Calculated properties

[GGA-PBEsol] SrPt2Zn3 in P6/mmm, #191: DOS near EF (about ±0.2 eV) = 0.397 states/eV per atom